| formula | symmetry | system | method | remark | result |
|---|---|---|---|---|---|
| NiAs-type titanium monosulfide | - | (10-10) surface, thickness t = 11.1 Å | PBEsol | - | average nearest-neighbor distance 2.396 Å; z_max − z_min of the slab's atomic positions 10.30 Å; separation of the closest pair of atoms 2.323 Å |
| ordered Na0.5Li0.5Pt2 | #216 | neutral vacancy on the Na sublattice, 24-atom host supercell | SCAN | doubtful | mean density of states in a window of roughly ±0.4 eV centred on EF 0.432 states/eV per atom |